First-principles data

crystal  symmetry  case  theory  theoretical bandgap [eV]
Ag2TiLi  Fm-3m  -  PBE  0.0
PtZrS4  P2/m  -3% equibiaxial strain in (100)  HSE06  1.1